First-principles data

Sr3Ta2O8 [R-3m, #166] by DFT (r2SCAN) → average electron effective mass 0.44 mₑ
CsCuSe [Cmcm, #63] by DFT (LDA) → average electron effective mass 0.39 mₑ